Simulation summary

Task: estimate the r2SCAN meta-GGA result for the (110) surface of Ni7PdGe8 (P-1) (no spin).
Answer: surface energy per unit area 1.4 J/m2

Q: What does r2SCAN meta-GGA give for the (110) face of KLiSO4 (No. 33)?
A: The surface energy per unit area is 0.4 J/m2.